DFT (r2SCAN) run on ThSn2O4 (thorium tin oxide) (I4/mmm, #139) finished: magnetic moment = 0.00 μB/atom
DFT (r2SCAN) run on Cu3Ta7O19 (P63/m) finished: magnetic moment = 0.00 μB/atom
DFT (r2SCAN) run on Y2V2O7 (yttrium vanadium oxide) (Fd-3m, #227) finished: magnetic moment = 0.18 μB/atom
r²SCAN+rVV10 run on AlSiS3 (R-3, #148) finished: magnetic moment = 0.00 μB/atom